SiGe (F-43m) with Mn on 3.12% of the Ge sites (7.3×10²⁰ cm⁻³), ordered alloy, periodic array of neutral dopants, at the undoped r2SCAN lattice, no spin-orbit coupling by r²SCAN (remark: not checked against measurements; its carriers are neither clearly free nor bound; the valence band edge is ill-defined) => band centre of the minority-spin Mn d states in the conduction band above the VBM 1.38 eV, lower band edge of the minority-spin Mn d states inside the conduction band, above EV 0.73 eV, E_top(Mn d, minority spin, in CB) − E_VBM 2.24 eV, filling fraction of the minority-spin Mn d level resonant with the conduction band 0.0 %, on-site Mn contribution to the minority-channel Mn d state in the conduction band 48 %